* Ti at the Σ9 symmetric tilt GB in fcc Ir with boundary plane (221) and tilt axis [11̄0], occupying Ir lattice sites, 2.25 solutes per nm²: r²SCAN shortest Ti–Ir interatomic distance 2.62 Å, Bader charge of the Ti solute 1.64 e, additional expansion perpendicular to the boundary plane vs. the clean boundary 0.00 Å